Calculated properties

Task: estimate the r²SCAN result for As in an interstitial position (As_i) in cubic diamond (carbon) (+2 charge state with 1 unpaired e⁻).
Answer: d_As–C (2 nearest C) 1.76 angstrom, As–C bond-stretching stiffness for each of the 2 C atoms closest to As 30.1 eV/Å², separation between arsenic and its 3rd closest neighbouring carbon atom 1.76 angstrom, As–C stretching force constant for the 3rd nearest C atom 25.3 eV/Å², As–C distance (4th nearest C atom) 1.79 angstrom and k_stretch(As–C) for the 4th nearest C 25.2 eV/Å²